Simulation summary

[B3LYP-D4/C-PCM with no outer waters] [Si(C₃H₃O₄)(OH)₃](aq), tetrahedral, singlet, ligand bound by 1 carboxyl O, protonated at carboxyl O; ligand, in any protonation state: malonate: distance from the Si center to the coordinated carboxyl oxygen = 1.679 angstrom, shortest Si–O(hydroxide) distance = 1.620 angstrom, length of the longest silicon–hydroxide bond = 1.625 angstrom
[B3LYP-D4/C-PCM with no outer waters] aqueous [Si(C6H4NO2)(OH)4]⁻, octahedral, singlet, ligand bound by 1 carboxyl O and 1 ring N; ligand, in any protonation state: picolinate: distance from the Si center to the coordinated carboxyl oxygen = 1.913 angstrom, d(Si–N_ring) = 2.083 angstrom, shortest Si–O(hydroxide) distance = 1.730 angstrom, length of the longest silicon–hydroxide bond = 1.751 angstrom